DFT results

Within r2SCAN+rVV10, layered hexagonal phase of Zn₀.₆₇Mg₀.₃₃O with a strontium cation fraction of 16.7%, constrained to stay flat (stress-free, one quasi-random Zn24Mg16Sr8O48 cell) is found to have an effective coordination number around Zn of 4.2, an average bond length of Zn of 2.037 Å, an effective coordination number around Mg of 4.5, an average bond length of Mg of 2.045 Å, an effective coordination number around Sr of 4.9 and an average bond length of Sr of 2.360 Å.
Pca2₁ Hf₀.₅Zr₀.₅O₂ with 3.12% Zn on cation sites, compensated by vacancies on 1.56% of O sites (clamped to the polar phase's (001) plane at 0% biaxial strain, in its own lowest orientation, one quasi-random Zr16Hf15ZnO63 cell) was studied in r2SCAN+rVV10, where its effective coordination number around Zn equals 5.0, its average bond length of Zn equals 2.086 Å, its effective coordination number around Hf equals 6.7, its average bond length of Hf equals 2.127 Å, its effective coordination number around Zr equals 6.7 and its average bond length of Zr equals 2.143 Å.
Within r2SCAN+rVV10, zincblende ZnS with 33.3% Mg cation substitution (stress-free, one quasi-random Zn32Mg16S48 cell) is found to have an effective coordination number around Zn of 4.0, an average bond length of Zn of 2.336 Å, an effective coordination number around Mg of 4.0, an average bond length of Mg of 2.425 Å, an effective coordination number around S of 4.0 and an average bond length of S of 2.362 Å.